amorphous InGaZnO4 (cooled at 3 K/ps), O atom (bonded to 1 In and 2 Ga; 3.66 Å from the defect) at interstitial H (charge -1; as H on metal; nearest metals Zn at 1.8 Å, Zn at 2.0 Å, Ga at 2.0 Å, Ga at 2.8 Å and Zn at 3.1 Å)
functional: LAK on r²SCAN geometries
remark: such values missed their lab check; a learned potential made the glass; usually not the lowest form at this charge
¹⁷O quadrupolar coupling constant C_Q: 5.27 MHz